DFT results

1. aqueous cleavage of the Si-O bond of Si(C(CH3)3)(CH3)2-OSiH3 (a cluster model of a silylated oxide or low-k film) by HF2⁻, with 3 extra water molecules treated explicitly, 1 mol L⁻¹ etchant, direct pathway involving no adduct: PBE0-D3(BJ)/SMD//B3LYP-D4 (remark: this method missed its lab check) Gibbs free energy of activation ΔG‡ at 25 °C for the greatest climb from the reactants or any previously reached minimum 111.1 kJ/mol, log10(k_Eyring/s⁻¹) per bond at 25 °C with 1 mol/L etchant -6.7
2. HF-mediated Si–O bond hydrolysis in Si(OSiH3)3–OH (SiO2 cluster model) in water, 3 extra explicit H2O, [etchant] = 1 M, associative alternative to the lowest pathway found: LC-ωPBE-D3(BJ)/SMD//B3LYP-D4 (remark: this method missed its lab check) Gibbs free energy of activation ΔG‡ at 25 °C for the greatest climb from the reactants or any previously reached minimum 82.6 kJ/mol
3. breaking of the Si-N bond of the SiN_x model cluster Si(OH)2F-NHSiH3 by the H3PO4/H3O⁺ pair in water, 3 additional explicit water molecules, 1 M preassociated etchant, associative pathway: r2SCAN-D4/SMD//B3LYP-D4 (remark: this method missed its lab check; ωB97M-V's Si-N barriers are far below those from measured etch rates) Gibbs free energy of activation ΔG‡ at 25 °C for the greatest climb from the reactants or any previously reached minimum 29.0 kJ/mol, log10 of the Eyring rate constant per bond (s⁻¹) at 25 °C and 1 M preassociated etchant 7.7
4. the aqueous cleavage of the Sn-O bond of SnF3-OSn(OH)3 (a cluster model of SnO2) by H2O2 (keeping its O-O bond), 3 further explicit waters, etchant at 1 mol/L, a path on which the metal first binds the new group: ωB97M-V/SMD//B3LYP-D4 (remark: this method missed its lab check; the metal has fewer neighbors than in many solids, so may react far more easily than its film; the metal may hold too few waters; ωB97M-V's barriers on metals are below measured ones; forms with a further bridge, which can be much lower, were left out) Gibbs energy of activation at 25 °C taken as the largest increase from the reactants or any preceding minimum on or off the reaction path 59.4 kJ/mol, log10(k_Eyring/s⁻¹) per bond at 25 °C with 1 mol/L etchant 2.4
5. HF2⁻-mediated In–N bond scission in the InN model cluster InF2(H2O)-NHIn(OH)2(H2O) in water, 3 addl. explicit H2O, 1 M etchant, alt. path (not lowest found), ligand association at the metal first: ωB97M-V/C-PCM//B3LYP-D4 (remark: this method missed its lab check; the metal has fewer neighbors than in many solids, so may react far more easily than its film; the metal may hold too few waters; ωB97M-V's barriers on metals are below measured ones; forms with a further bridge, which can be much lower, were left out) Gibbs free energy of activation ΔG‡ at 25 °C for the greatest climb from the reactants or any previously reached minimum 83.0 kJ/mol
6. H3PO4-promoted aqueous hydrolysis of the Si-H bond of the native-oxide-on-silicon model cluster Si(OSiH3)(SiH3)2-H, 3 extra explicit H2O, [etchant] = 1 M, associative alternative to the lowest pathway found: PBE0-D3(BJ)/SMD//B3LYP-D4 (remark: this method missed its lab check) Gibbs free energy of activation ΔG‡ at 25 °C for the greatest climb from the reactants or any previously reached minimum 92.1 kJ/mol
7. cleavage of the Si–H bond in the SiH(GeH3)(OH)–H cluster model of SiGe by OH⁻ in aqueous solution, extra explicit waters: 3, etchant: 1 M, mechanism: associative: LC-ωPBE-D3(BJ)/SMD//B3LYP-D4 (remark: this method missed its lab check) Gibbs free energy of activation ΔG‡ at 25 °C for the greatest climb from the reactants or any previously reached minimum 59.1 kJ/mol, log10(k_Eyring/s⁻¹) per bond at 25 °C with 1 mol/L etchant 2.4
8. the aqueous cleavage of the Zn-O bond of Zn(OH)(H2O)2-OZn(OH)(H2O)2 (a cluster model of an oxide of In, Ga, Zn or Sn, such as IGZO or ITO) by water (helped by NH3), 3 further explicit waters, etchant at 1 mol/L, hydrolysis: r2SCAN-D4/SMD//B3LYP-D4 (remark: this method missed its lab check; the metal has fewer neighbors than in many solids, so may react far more easily than its film; the metal may hold too few waters; ωB97M-V's barriers on metals are below measured ones; forms with a further bridge, which can be much lower, were left out) Gibbs energy of activation at 25 °C taken as the largest increase from the reactants or any preceding minimum on or off the reaction path 55.0 kJ/mol, log10(k_Eyring/s⁻¹) per bond at 25 °C with 1 mol/L etchant 3.2